At the r2SCAN+U level, a random alloy of Mo0.25Ir0.75O2 (P42/mnm) shows a mean abs. μ_spin in Ir spheres of 0.11 Bohr magnetons, a mean abs. μ_spin in Mo spheres of 1.04 Bohr magnetons and a mean abs. μ_spin in O spheres of 0.06 Bohr magnetons.

According to r2SCAN with HSE06 band edges, a Ge-on-Sn antisite defect in ordered BeSn₀.₅Ge₀.₅P₂ (I4̄) (defect formation energy minimized over growth conditions) has an E_form at the VBM (q = 0) of -0.02 eV.